First-principles data

DFT-r2SCAN predicts that CuRuSr2N (space group P4/mmm, tetragonal) has a nearest neighbours (Ru–N) of 1.89 Å, a nearest neighbours (Sr–N) of 2.68 Å and a nearest neighbours (Sr–Cu) of 3.28 Å.